Ba2MnTeO6 (Fm-3m), transition: Néel by r2SCAN linear response, mean field -> Néel temperature in the mean-field approximation (linear response) 110 K
hexagonal Zr$_5$Si$_3$C (No. 193) by DFT-r2SCAN -> E$_{form}$ -0.93 eV atom⁻¹
Rb4CuO2Br2 (Ibam) by r2SCAN+rVV10 -> calculated minimum vertical gap between the valence and conduction bands 1.00 eV
tetragonal Tl$_2$PoSe$_4$ (No. 122) by r2SCAN+rVV10 -> E$_{form}$ -0.23 eV atom⁻¹
Sr2CaGeH2 (Cmcm) by r2SCANh -> calculated E$_{gap}$ 1.09 eV
CsHgClF2 (I4/mcm) by DFT-r2SCAN -> volume 23.6 Å^3/atom
monoclinic gadolinium sulfide GdS$_2$ (No. 14) by DFT-PBE -> calculated minimum vertical gap between the valence and conduction bands 0.51 eV
orthorhombic barium strontium thorium oxide BaSrThO$_4$ (No. 36) by DFT-HSE06 -> calculated E$_{gap}$ 4.49 eV
Ni3Si (I4/mmm) by DFT-r2SCAN -> crystal density 8.12 g/cm^3, crystal binding energy relative to isolated atoms 5.05 eV atom⁻¹, Fermi-level density of states 0.502 per eV per atom; vs measured: Ni3Si (Pm-3m): density 7.87 g/cm³
SrB2O3F2 (P21) by DFT-HSE06 -> calculated minimum vertical gap between the valence and conduction bands 9.48 eV, crystal density 4.05 g/cm^3, ΔE vs. competing phases 34 meV atom⁻¹
PbS (Cmcm) by r2SCANh -> calculated minimum vertical gap between the valence and conduction bands 2.00 eV, crystal density 7.45 g/cm^3; vs measured: PbS (cubic, Fm-3m): density 7.6 g/cm³ (298 K); PbS (rocksalt, Fm-3m): smallest direct gap 0.41 eV (300 K, direct)
trigonal sodium vanadium tungsten chloride NaVWCl$_6$ (No. 149), element: W by PBEsol+U+V -> average Hubbard interaction ⟨U⟩ by the linear-response (LR) method 2.91 eV, metal–ligand Hubbard ⟨V⟩ (LR) 0.16 eV, PBEsol+U+V d-orbital weight at the VBM 62 %